DFT results

cubic Rh3BiH in Pm-3m; r2SCAN; rhodium 4d occupation number per atom 8.4; occupied Rh 4d band centre relative to E_F -2.61 eV; bismuth 6s occupation number per atom 1.7; occupied Bi 6s band centre relative to E_F -12.00 eV; bismuth 6p occupation number per atom 2.9; occupied Bi 6p band centre relative to E_F -5.01 eV